Calculated properties

crystal & symmetry & method & result \\
\hline
SrGeAs$_2$O$_8$ & C2/m, #12 & DFT-r2SCAN & distance between the nearest arsenic and oxygen atoms 1.65 angstrom; distance between the nearest germanium and oxygen atoms 1.84 angstrom; distance between the nearest strontium and oxygen atoms 2.57 angstrom \\
PuRhCr$_2$O$_8$ & Cmmm, #65 & r2SCAN+U & distance between the nearest chromium and oxygen atoms 1.95 angstrom; distance between the nearest rhodium and oxygen atoms 1.98 angstrom; distance between the nearest plutonium and oxygen atoms 2.06 angstrom \\
Cs$_2$Br$_3$Cl$_6$ & C2/c, #15 & r2SCAN+rVV10 & distance between the nearest bromine and chlorine atoms 2.34 angstrom; distance between the nearest cesium and chlorine atoms 3.41 angstrom \\
Ni$_3$SrB & Imma, #74 & DFT-r2SCAN & distance between the nearest nickel and boron atoms 2.00 angstrom; distance between the nearest strontium and boron atoms 2.98 angstrom \\
Ca$_2$Sb$_3$ & Pnna, #52 & r2SCAN+rVV10 & nearest-neighbour spacing d(Sb–Sb) 2.90 angstrom; distance between the nearest calcium and antimony atoms 3.21 angstrom \\
Y6Ge2SbSe3 & C2/m & r2SCAN+rVV10 & distance between the nearest yttrium and germanium atoms 2.84 angstrom; distance between the nearest yttrium and selenium atoms 2.91 angstrom; distance between the nearest yttrium and antimony atoms 2.98 angstrom \\
Co$_2$SrGeN & Cmcm, #63 & DFT-r2SCAN & distance between the nearest cobalt and nitrogen atoms 1.76 angstrom; distance between the nearest cobalt and germanium atoms 2.46 angstrom; distance between the nearest strontium and nitrogen atoms 2.66 angstrom \\
SnLi$_6$I$_8$ & Fm-3m, #225 & r2SCAN+rVV10 & distance between the nearest lithium and iodine atoms 3.02 angstrom; distance between the nearest tin and iodine atoms 3.13 angstrom \\